r²SCAN with HSE06 band edges predicts that Mg on Ga's site in Sr2GaSbO6 (space group I4/m) (remark: further charges may be stable) has an E(0/−1) - E_VBM of 0.69 eV and an E_CBM - E(0/−1) of 2.54 eV.
r²SCAN with HSE06 band edges predicts that Y vacancy in CaY2O4 (space group Cmcm) (remark: further charges may be stable) has an E(+3/+2) - E_VBM of 0.36 eV, an E_CBM - E(+3/+2) of 4.36 eV, an E(+2/+1) - E_VBM of 0.92 eV, an E_CBM - E(+2/+1) of 3.80 eV, an E(−2/−3) - E_VBM of 1.88 eV and an E_CBM - E(−2/−3) of 2.84 eV.
r²SCAN predicts that the (101) face of LaAu2In2 (space group #139) (La termination above In) has a work function of 2.87 eV.
HSE gives a pair made of a substitutional P impurity at the N site and a substitutional As impurity at the N site in hexagonal gallium nitride a M_tot (q = +2) of 0 Bohr magnetons, a M_tot (q = +1) of 1 Bohr magnetons and a M_tot (q = 0) of 0 Bohr magnetons.
r²SCAN with HSE06 band edges gives a substitutional As impurity at the Se site in Ta2Pt3Se8 (space group #55) (4g site at (0.03, 0.84, 0), under growth conditions most favorable to the defect) a ΔEf(q = +1) with the Fermi energy at the VBM of 1.02 eV, a ΔEf(q = 0) with the Fermi energy at the VBM of 1.25 eV and a ΔEf(q = -1) with the Fermi energy at the VBM of 1.84 eV.
r²SCAN+rVV10 with HSE06 band edges gives a substitutional Se impurity at the As site in BaSr2As2 (space group #164) (at the chemical potential limit most favorable to the defect) a ΔEf(q = +1) with the Fermi energy at the VBM of -0.80 eV and a ΔEf(q = 0) with the Fermi energy at the VBM of 1.18 eV.
HSE gives a substitutional As impurity at the Se site in K3NbSe4 (space group #62) (4c position, (x, y, z) = (0.48, 0.25, 0.08)) (remark: further charges may be stable) an E(0/−1) - E_VBM of 1.20 eV and an E_CBM - E(0/−1) of 1.46 eV.
HSE06 on a learned potential's paths gives Li vacancy hopping in Li2DyZrF8 (space group #82) (ion charge: 1, path: the easiest) a migration energy of 0.52 eV.
r²SCAN predicts that a self-localized hole in lanthanum borogermanate stillwellite (space group #144) has a self-trapping energy of 0.96 eV, a level position above the VBM of 2.34 eV and a strain energy of the distorted lattice of 1.38 eV.
r²SCAN predicts that a neutral Ni vacancy defect in NiCu3 (space group #139) (Ni-rich regime) has a formation energy E_f of 0.91 eV.
r²SCAN+rVV10 with HSE06 band edges predicts that ordered GeTe0.5Se0.5 (space group #6) has a Fermi-level limit for hole doping measured upward from the top of the valence band of -0.80 eV and an n-type Fermi-level limit below the conduction band edge of 0.58 eV.
r²SCAN+rVV10 with HSE06 band edges predicts that a substitutional F impurity at the Se site in CuTiPSe5 (space group #2) (Wyckoff position 2i (0.28, 0.44, 0.67), at the chemical potential limit that most favours the defect) has a ΔEf(q = +1) with the Fermi energy at the VBM of 0.99 eV, a ΔEf(q = 0) with the Fermi energy at the VBM of 1.40 eV and a ΔEf(q = -1) with the Fermi energy at the VBM of 2.04 eV.